gaseous Ni(CH2CHCH2)Br; PBE0-D3(BJ)//ωB97X-D3(BJ); energy of the triplet relative to the singlet: 22.7 kJ/mol
gaseous Pt(NH2)3F3; PBE0-D3(BJ)//ωB97X-D3(BJ) (remark: spin-contaminated); energy of the triplet relative to the singlet: 17.1 kJ/mol